First-principles data

crystal & space group & system & theory & conduction band minimum below the vacuum level [eV] \\
\hline
CaF2 & Fm-3m & (111) surface, 18.8 Å film & HSE06@PBE & 1.07 \\